formula, space group, functional, result
intermetallic Au6CdAg, Cmmm, PET-MAD-S 1.6 (machine-learned potential), G_VRH 22.48 GPa; aggregate Young's modulus Y (VRH) 63.03 GPa; Poisson's ratio from the Hill-averaged bulk and shear moduli 0.402; aggregate compressional wave velocity V_P 2.912 km s⁻¹; aggregate shear-wave velocity V_S 1.180 km s⁻¹; Debye temperature from elastic constants 151.7 K
Zr3TaC (zirconium tantalum carbide), Pm-3m, SevenNet-l3i5 (machine-learned potential), G_VRH 47.81 GPa; aggregate Young's modulus Y (VRH) 128.8 GPa; C11 243.2 GPa; C12 88.14 GPa; C44 34.21 GPa; Poisson's ratio from the Hill-averaged bulk and shear moduli 0.347
intermetallic TaW6, R-3m, GFN1-xTB (tight binding), G_VRH 150.9 GPa; aggregate Young's modulus Y (VRH) 391.3 GPa; C11 534.2 GPa; C12 217.5 GPa; C13 182.0 GPa; C33 658.2 GPa
ScGaBi2S6 (scandium gallium bismuth sulfide), Pm, PBE0, G_VRH 17.37 GPa; aggregate Young's modulus Y (VRH) 44.40 GPa; frequency of the highest optical mode at Γ in the computed cell 363.8 cm^-1; enthalpy of mixing ΔH_mix from the P21/m end members ScBiS3 and GaBiS3 23.13 meV per atom; Poisson's ratio from the Hill-averaged bulk and shear moduli 0.278; aggregate compressional wave velocity V_P 3.443 km s⁻¹
intermetallic PdCuIn2, P4/mmm, PET-OMat-S (machine-learned potential), G_VRH 20.77 GPa; aggregate Young's modulus Y (VRH) 57.93 GPa; C11 105.9 GPa; C12 85.85 GPa; C13 80.58 GPa; C33 117.7 GPa
intermetallic Y2PtCu, Fm-3m, PET-OMAD-S (machine-learned potential), G_VRH 40.48 GPa; aggregate Young's modulus Y (VRH) 106.9 GPa; C11 145.3 GPa; C12 75.80 GPa; C44 44.81 GPa; Poisson's ratio from the Hill-averaged bulk and shear moduli 0.320
intermetallic HfTiNbGa, P4mm, MACE-MPA-0 (machine-learned potential), G_VRH 47.14 GPa; aggregate Young's modulus Y (VRH) 126.0 GPa; C11 164.2 GPa; C12 121.9 GPa; C13 96.62 GPa; C33 194.2 GPa
BaMgCu2Si2 (barium magnesium copper silicide), P-3m1, MACE-MPA-0 (machine-learned potential), G_VRH 37.86 GPa; aggregate Young's modulus Y (VRH) 94.41 GPa; C11 127.9 GPa; C12 37.63 GPa; C13 32.18 GPa; C33 103.5 GPa
Zn2ScIn3O8 (zinc scandium indium oxide), R-3m, MACE-MPA-0 (machine-learned potential), G_VRH 58.54 GPa; aggregate Young's modulus Y (VRH) 154.0 GPa; C11 227.3 GPa; C12 100.0 GPa; C13 92.49 GPa; C33 227.3 GPa
intermetallic SrHfIr2Al, I-4m2, PET-MAD-S 1.6 (machine-learned potential), G_VRH 45.26 GPa; aggregate Young's modulus Y (VRH) 119.7 GPa; C11 157.9 GPa; C12 89.94 GPa; C13 83.63 GPa; C33 178.4 GPa
Ca2Mg2SnGe (calcium magnesium tin germanide), Imma, GGA-PBEsol, G_VRH 30.33 GPa; aggregate Young's modulus Y (VRH) 74.20 GPa; frequency of the highest optical mode at Γ in the computed cell 287.4 cm^-1; enthalpy of mixing ΔH_mix from the P4/nmm end members CaMgSn and CaMgGe 13.13 meV per atom; Poisson's ratio from the Hill-averaged bulk and shear moduli 0.223; aggregate compressional wave velocity V_P 4.907 km s⁻¹
Rb4PdPtSe4 (rubidium palladium platinum selenide), C2/m, SevenNet-l3i5 (machine-learned potential), G_VRH 10.94 GPa; aggregate Young's modulus Y (VRH) 28.69 GPa; frequency of the highest optical mode at Γ in the computed cell 206.6 cm^-1; enthalpy of mixing ΔH_mix from the Immm end members Rb2PdSe2 and Rb2PtSe2 1.929 meV per atom; Poisson's ratio from the Hill-averaged bulk and shear moduli 0.312; aggregate compressional wave velocity V_P 2.773 km s⁻¹